r2SCAN run on zirconium nitride (ZrN) (space group Fm3̄m), (111)[112̄] shear loading, all other σij = 0 (remark: past the first instability in r2SCAN) finished: stiffness of the softest long-wavelength acoustic wave (at 28% shear strain) = 29.9 GPa, stiffness of the softest long-wavelength acoustic wave (at 31.5% shear strain) = 14.4 GPa, stiffness of the softest long-wavelength acoustic wave (at 35% shear strain) = 2.6 GPa
transition-state theory on rev-vdW-DF2//r2SCAN+rVV10 run on Ru (0001), bare, reaction RuCpEt(CO)2 → C9H9O2Ru* + H* (by C-H scission; RuCpEt(CO)2 = dicarbonyl(cyclopentadienyl)(ethyl)ruthenium) at a full inhibitor layer of aniline (bound by aniline → C6H6N* + ½ H2; 1.9 per nm²), 1.57 nm² supercell, gas pressure 10 Pa (remark: not checked against measurements; a higher saddle may lie on the way; an unconfirmed saddle; with estimated vibrations) finished: Arrhenius activation energy of the reaction from the adsorbed state (250 °C) = 0.38 eV, log10 of the rate constant of the reaction from the adsorbed state in s⁻¹ (250 °C) = 9.3, log10 of the reverse rate constant in s⁻¹ (250 °C) = 7.2, log10 of the reaction probability per collision (250 °C) = 0.0
PBEsol run on nickel disilicide (NiSi₂), {100}-microfaceted close-packed step (A step) on the (111) surface, fluorite structure, unreconstructed, terrace ending in a whole Si-Ni-Si layer, one layer high, from the vicinal (335) surface with terraces 12.1 Å wide, second lowest-energy edge termination in PBEsol at midway chemical potentials, whose least coordinated atom is Si with 5 neighbours, with 1 more Si atom per period than the crystal and its terraces would have, mean over the Si atoms with 6 neighbours within 2.80 Å finished: outward displacement from the bulk site (normal to the vicinal surface) = -0.09 Å, mean change in its bond lengths from the bulk = -1.8 %
harmonic transition-state theory on RPBE//rev-vdW-DF2 run on reaction B2* → 2 B* on Ni-terminated δ-Ni2Si(100) (axes b < a < c) (remark: the saddle has no imaginary mode on a rigid slab; the surface itself rearranges; a lower minimum than the products' lies just after the saddle) finished: log10 of the backward rate constant in s⁻¹ (300 °C, per site at unit coverages) = 12.5